Simulation summary

[HSE] rutile GeO2 (P42/mnm), N on O's site next to N on O's site, charge -1, spin 1/2, about C1 symmetry, nucleus: O with 3 Ge at 1.85 to 1.91 Å, 2.71 Å from the atom with the most spin: isotropic part of the ¹⁷O hyperfine tensor = -3.28 MHz, uniaxial hyperfine constant b of the oxygen-17 nucleus (A∥ = a + 2b) = -2.53 MHz, ¹⁷O CQ = 7.55 MHz, quadrupole asymmetry parameter = 0.18, spin-up minus spin-down electron count in the atom's Voronoi cell = 0.012 electrons, p-orbital spin population in the atom's PAW sphere = 0.010 electrons